DFT results

We ran GGA-PBEsol on the band of the antisymmetric Hf-O stretch of O bonded to two Hf (one mode per cell) at the reacting site before the step (O)2HfCl2* + H2O → (O)2HfCl(OH)* + HCl (earlier: HfCl4 binds at O-H and loses Cl as HCl, then the grafted group loses Cl as HCl to another O-H) on hydroxylated m-HfO2(-111) (2.3 terminal OH and 2.3 μ-OH per nm²) (computational cell 1.3 nm² in area) and found that its average bond length for the stretching mode is 1.920 Å. When an O atom (bonded to 2 In and 1 Zn; 2.77 Å from the defect) at an O vacancy with one H 2.4 Å away (charge -1; as H on metal; the missing O was bonded to 1 Ga and 2 Zn; the metals nearest to the vacant site are Zn at 1.5 Å, Ga at 1.6 Å, Zn at 1.6 Å, Zn at 3.5 Å and Ga at 3.6 Å) in InGaZnO4 (amorphous, low density, 5.24 g/cm³) is calculated with LAK on r2SCAN geometries (remark: such values missed their lab check; a learned potential made the glass; metals trap two of the electrons, and in HSE06 such forms are almost never as stable as charge +1), the ¹⁷O QCC (C_Q) is 4.03 MHz. When the F-43m phase of BAs with Te-for-As substitution at 3.12% of the As positions (doping level 1.1×10²¹ cm⁻³) (non-SOC calculation, ordered array of neutral impurities, host at its undoped r2SCAN lattice constants) is calculated with HSE06 on r2SCAN geometries (remark: not checked against measurements), the carrier group velocity at the Fermi surface divided by that of the pristine host band, corrected for the array's zone folding is 0.99, the retained spectral weight (unfolded band, Fermi surface) is 96 %, the relative Te weight in the band's Fermi-surface states is 7.1 % and the replaced-atom character of the undoped band at the Fermi surface is 1.7 %. When the reaction Ga* + F* + HI(g) → GaI* + HF(g) at a top Ga atom (originally bonded to 3 N and 3 F) on (0001) surface of GaN with an F : top-Ga ratio of 3 : 4 (periodic surface cell, 1.40 nm² in area) is calculated with r2SCAN+rVV10 (remark: not checked against measurements; the polar slab has an unscreened field), the reaction energy of ligand uptake is -0.87 eV. When B_{i} diffusion in Mo3Si (Pm-3n) (at the highest-energy saddle point for 3D diffusion, B coordinated by 1 Si and 4 Mo) is calculated with r²SCAN, the partial charge on boron from Bader analysis is -1.05 e and the Bader atomic volume of boron is 9.3 Å^3. We ran DD-PBE0 on HSE06 geometries on yttrium at a substitutional site (YGe) in Ge-I (at the measured lattice, charge 0, spin 1/2, about C3v symmetry, nucleus: Ge with 4 Ge at 2.46 to 2.52 Å, 2.52 Å from the atom with the most spin, mean of 3 alike) (remark: this charge is never the stable one; probably depends on the cell's size; sensitive to the k-mesh) and found that its spin-up minus spin-down electron count in the atom's Voronoi cell is 0.030 electrons. We ran r2SCAN ΔSCF on r2SCAN+rVV10 geometries on an O atom (bonded to P, and to Zr of the surface) of intact adsorbed BuPO3H2 on OH-terminated m-ZrO2(-111) (4.5 bridging OH nm⁻²) (surface coverage 0.75 nm⁻²) (remark: its lab check passed, but had no case like this; at best metastable, as a reacted form is lower) and found that its O 1s core-level binding energy (CLBE, from the surface's pre-adsorption vacuum level, aligned to one measured peak) is 535.98 eV, its binding energy offset of the oxygen 1s photoemission peak from the substrate's own peak is 1.32 eV, its initial-state part of BE(O 1s) − BE(substrate O 1s) is 0.15 eV and its screening component of the substrate-referenced oxygen 1s binding-energy shift is 1.17 eV. When Ni(NO) adsorbed on the (100) facet of NiAl with Al as the terminating layer is calculated with optB88-vdW//rev-vdW-DF2 (remark: the same calculation in rev-vdW-DF2 missed its lab check; some starts fell apart, so it may be short-lived), the ΔE_form (ref. Ni(s), NH3(g), H2O(g), H2(g)) is 1.19 eV. We ran HSE06 on Fe on Ga's site next to Li on Ga's site in β-Ga2O3 (C2/m) (charge -1, spin 2, on the Ga site with 4 O at a mean 1.84 Å and the Ga site with 6 O at a mean 2.00 Å, about C1 symmetry, nucleus: O with 3 Ga at 1.88 to 2.09 Å and 1 Fe at 2.01 Å, 2.01 Å from the atom with the most spin) and found that its spin-up minus spin-down p occupation in the atom's PAW sphere is 0.031 electrons. When F at the Σ5 (310)[001] symmetric tilt grain boundary of Al (fcc) (solute coverage 0.99 atoms/nm²) is calculated with RPBE (remark: the same calculation in r2SCAN missed its lab check), the impurity segregation energy at its preferred segregation site, relative to its preferred site in bulk aluminum (negative if bound) is -0.56 eV. We ran rev-vdW-DF2 on solid Sr(C9H10BN6)2 (C9H10BN6 has SMILES c1cnn([BH-](n2cccn2)n2cccn2)c1) (molecular crystal, space group P21/c, 4 formula units per primitive cell) (remark: this method missed its lab check on differences between like compounds; melting and decomposition are ignored; this method overstates metal-organics' vapor pressures, on average over tenfold; this functional's sublimation energies depend on the pseudopotentials) and found that its log₁₀(P_sat/Pa) at 25 °C is -8.0, its log₁₀(P_sat/Pa) at 150 °C is 0.0, its log₁₀(P_sat/Pa) at 200 °C is 2.0, its log₁₀(P_sat/Pa) at 250 °C is 3.6 and its sublimation point at 1 Torr is 477 K. We ran HSE06 on Ag on Si's site in 3C-SiC (F-43m) (in its lowest form at each charge) (remark: the spin is unsure; not checked against measurements) and found that its acceptor level (0/-) above E_v is 1.62 eV, its shift per unit pressure of the (0/-1) defect level measured from the valence band edge, E_T − E_V is 3 meV/GPa and its pressure coefficient of the energy separation from the (0/-1) level up to the CBM is -6 meV/GPa. When the reaction Sn* + F* + NH3(g) → Sn(NH2)* + HF(g) at a top Sn atom (originally bonded to 6 F) on (001) facet of SnF4 (periodic surface cell, 1.65 nm² in area) is calculated with RPBE//r2SCAN+rVV10 (remark: not checked against measurements), the reaction energy of ligand uptake is 0.17 eV. When an O atom (bonded to 3 In and 1 Zn; 3.49 Å from the defect) at an O vacancy (charge +2; the missing O was bonded to 1 In and 2 Ga; nearest metals Ga at 1.8 Å, In at 2.4 Å, Ga at 2.7 Å, Ga at 3.2 Å and In at 3.6 Å) in In-Ga-Zn oxide (amorphous, 1:1:2 metal atomic ratio) is calculated with HSE06 on r2SCAN geometries (remark: such values missed their lab check; a learned potential made the glass), the ¹⁷O QCC (C_Q) is 1.81 MHz. When single Cd atom on free-standing ML 1T-PtSe2 with a top-bottom Se vacancy pair at the shortest possible separation is calculated with RPBE on r2SCAN+rVV10 geometries (remark: the same calculation in r2SCAN+rVV10 missed its lab check), the binding energy at the most stable site, relative to the free atom (positive = bound) is 0.41 eV, the saddle-point energy for permeation relative to the free atom is 0.63 eV, the energy at the most stable site relative to an adatom on the pristine sheet is -0.81 eV and the E_TS for penetration vs. adatom on the pristine sheet is 0.23 eV. When chlorine at a substitutional site (ClC) in diamond (C) (q = -1, spin state 2S = 2) is calculated with r2SCAN + T-matrix (remark: not checked against measurements; leaves out scattering by the defect's spin or reorientation), the lowest resonance frequency of phonon scattering from scattering phase shifts, sharp and broad resonances alike is 9.4 THz. When a Si dangling bond (backed by two Si and one Ge, a centre of the Pb family) near the interface of SiO2 on Si0.5Ge0.5(001) strained to Si (0.9 Å into the Si0.5Ge0.5 from interface 1, total charge 0, reaction: Si• + H2O → Si-OH + H) is calculated with HISS (remark: one path at one site in one model; the bonds that change differ from those named; the released atom ends up bonded, not free; may include a change elsewhere in the stack; not checked against measurements), the E_TS − E(DB⁰) − E(H2O, gas) is 0.96 eV and the E_FS − E(DB⁰) − E(H2O, gas) is -0.37 eV. When cobalt at the lanthanum position (CoLa) in hexagonal La2O3 (P-3m1) (total magnetic moment 4 μB for q = 0 and 3 μB for q = -1) is calculated with HISS (remark: the host also self-traps holes; such values missed their lab check), the full width at half maximum of the emission band at 0 K for hole capture at charge -1 is 0.57 eV. When the aqueous equilibrium [TiO(H2O)5]²⁺ + C2H4O3 ⇌ [Ti(C2H3O3)(OH)(H2O)4]²⁺ + H2O (ligand, in any protonation state: glycolate) is calculated with r2SCAN-D4/SMD//B3LYP-D4 with no outer waters (remark: not checked against measurements, and ωB97M-V/SMD's mean absolute error on binding constants is 9.3 log units), the decimal logarithm of the equilibrium constant K at 25 °C is 1.7. When a surface Al atom (bonded to F and 3 N; 1.7 Å below the adsorbate-free surface's top heavy atom) beside intact adsorbed HBr on F-covered AlN(0001) (3 F per 4 topmost Al) (surface coverage 1.00 nm⁻²) is calculated with HSE06 ΔSCF on r2SCAN+rVV10 geometries (remark: its lab check passed, but had no case like this; the slab has an unscreened polarization field; the slab's own field lowers the top's lines by roughly 0.55 eV against the substrate's; at best metastable, as a reacted form is lower; a bond of the surface opens), the binding energy offset of the aluminum 2p3/2 photoemission peak from the substrate's own peak is -0.32 eV. When [Sn(C2H9N2)(OH)(H2O)3]2+ in water (roughly square pyramidal, singlet, ligand bound by 1 amine N, protonated at amine N; ligand, in any protonation state: ethylenediamine) is calculated with ωB97M-V/SMD//B3LYP-D4 with no outer waters, the E(HOMO) is -9.332 eV, the lowest unoccupied MO energy (orbital may be spatially diffuse) is 0.607 eV, the solvation energy ΔE_solv in implicit solvent is -819.9 kJ/mol and the dipole moment relative to the centre of mass is 9.20 D. When an ordered monolayer of the thiol C11H24S (R-SH → RS* + ½ H2, R = undecyl) on bare (110)-oriented RuAl surface is calculated with r2SCAN+rVV10 on rev-vdW-DF2 geometries (remark: this kind of calculation missed its lab check; r2SCAN+rVV10's magnetism here may be an artefact), the optimal packing density among 3.19, 3.99 and 5.32 (lowest energy per molecule) is 3.99 molecules/nm². When an O atom (bonded to 3 In; 3.69 Å from the defect) at interstitial H (charge +1; as a hydroxyl; nearest metals In at 2.6 Å, Zn at 2.7 Å, In at 2.7 Å, Ga at 2.7 Å and In at 3.0 Å) in In-Ga-Zn oxide (amorphous, 2:1:2 metal atomic ratio) is calculated with LAK on r2SCAN geometries (remark: such values missed their lab check; a learned potential made the glass), the ¹⁷O QCC (C_Q) is 4.06 MHz. When an added N atom (bonded to 1 O at 1.36 Å, 1 Ga at 1.96 Å and 1 Hf at 2.31 Å; 0.6 Å into the amorphous HfO2 from the interface) at an O vacancy with added N (charge +2; spin moment 1 μB; 0.6 Å into the amorphous HfO2 from the interface) in a stack of a-HfO2-coated a-InGaZn4O7 is calculated with HSE06 (remark: one small model of the interface; includes a wider rearrangement of the stack), the net charge on N from ground-state IAO population analysis is -0.31 e. When HCOOH* → COOH* + H* on Ru(10-15) precovered with 5.9 C2H5/nm² (slab area 1.35 × 10⁻¹⁴ cm² per cell) is calculated with r2SCAN+rVV10//rev-vdW-DF2 (remark: the same calculation in rev-vdW-DF2 missed its lab check on clean surfaces' barriers; the layer has a lower arrangement that the search missed; the search may have missed a lower arrangement of the layer; the clean surface's value is doubtful), the coverage-induced shift of the transition-state energy from its clean-surface value, both relative to the gas phase is 1.28 eV. When the band of the Hf-O stretch of O bonded to C and Hf (mixed with the motion of the slab's own bonds; skeletal bend at Al bonded to six O; 2 modes per cell) at the reacting site after the step O-H* + Hf(OMe)4 → O-Hf(OMe)3* + MeOH on hydroxylated α-Al2O3(0001), with 15.3 bridging OH per nm² (1.4 nm² cell) is calculated with GGA-PBEsol (remark: such values missed their lab check in r2SCAN+rVV10; the product may have lower forms; less sure, as it couples to atoms that were held), the intensity-weighted average harmonic wavenumber is 424 cm⁻¹. When a Zn atom (bonded to 4 O; 2.57 Å from the defect) at an O vacancy holding two H (charge +2; as one H on metal and a hydroxyl; the missing O was bonded to 4 Zn; nearest metals Zn at 1.9 Å, Zn at 1.9 Å, Zn at 2.1 Å, Zn at 3.2 Å and Zn at 3.4 Å) in amorphous In-Zn oxide (In:Zn = 1:3) is calculated with r²SCAN (remark: not checked against measurements; a learned potential made the glass; without the cell's charged background, about 0.2 eV higher per unit of positive charge; with the core hole its sign may differ), the initial-state Zn 1s binding energy relative to the average for zinc in the defect-free film is 0.27 eV and the Zn 1s binding energy shift without final-state effects, relative to the same atom in the absence of the defect is 0.76 eV. We ran r2SCAN molecular dynamics on one impact of a neutral 50 eV Ar atom on adsorbate-free Cu(111) (projectile launched 55° from the normal, aimed to miss one top-layer copper atom by 1.03 Å and another by 1.82 Å, 0 K substrate, depths taken from the highest host atom, negative above it) (remark: one trajectory, not a mean) and found that its ΔE_pot(t = 0.8 fs) is -0.03 eV, its ΔE_pot(t = 5 fs) is -0.03 eV, its ΔE_pot(t = 9.2 fs) is 0.01 eV, its ΔE_pot(t = 13.4 fs) is 0.13 eV, its ΔE_pot(t = 17.6 fs) is 0.46 eV and its ΔE_pot(t = 21.8 fs) is 1.19 eV. When GaP (F-43m) with Si replacing 3.12% of the Ga atoms (7.7×10²⁰ cm⁻³) (non-SOC calculation, ordered array of neutral impurities, host at its undoped r2SCAN lattice constants) is calculated with r²SCAN (remark: not checked against measurements), the energy of the L valley above the CBM (undoped) is 0.184 eV, the L-valley energy relative to the conduction band edge (doped minus undoped) is 0.043 eV, the position of the Γ conduction-band minimum relative to E_c before doping is 0.486 eV and the shift of the Γ-point conduction band valley relative to E_C after doping is 0.062 eV. We ran RPBE//rev-vdW-DF2 on cyclo-CH2CH2CH2CH2CH2/CoSi2(110) (Co/Si termination) (remark: the same calculation in rev-vdW-DF2 missed its lab check) and found that its energy of adsorption (negative = exothermic) is 0.21 eV and its E_f (vs. CH4(g), H2(g)) is 4.32 eV. When an O atom (bonded to 1 In and 2 Ga; 3.09 Å from the defect) at interstitial H (charge -1; as a hydroxyl; nearest metals Ga at 2.6 Å, Ga at 2.7 Å, Ga at 2.8 Å, Ga at 2.9 Å and Ga at 3.0 Å) in amorphous indium gallium oxide with an atomic In:Ga ratio of 1:5 is calculated with HSE06 on r2SCAN geometries (remark: such values missed their lab check; a learned potential made the glass; metals trap two of the electrons, and in HSE06 such forms are almost never as stable as charge +1; includes a lasting rearrangement of the glass), the ¹⁷O QCC (C_Q) is 5.85 MHz. When an O vacancy (charge 0) in amorphous In-Ga-Zn oxide (In:Ga:Zn = 5:1:6) is calculated with r²SCAN (remark: not checked against measurements; a learned potential made the glass; with the core hole its sign may differ; some sites may ionize in a larger cell; some sites include a lasting rearrangement of the glass), the initial-state ΔE_B(O 1s) (mean for the defect's O neighbors within 4 Å, referenced to the same atoms in the defect-free cell, averaged over 26 sites) is 0.01 eV, the initial-state O 1s ⟨E_B(with defect) − E_B(without defect)⟩ over the same O atoms within 4 Å of the defect (minimum of 26 sites) is -0.35 eV, the initial-state O 1s BE shift (avg. over O within 4 Å of the defect vs. same atoms without it, max. of 26 sites) is 0.30 eV and the 1σ dispersion of the initial-state O 1s binding energy shift among 26 sites, averaged per site over O within 4 Å of the defect, relative to the same atoms without the defect is 0.12 eV.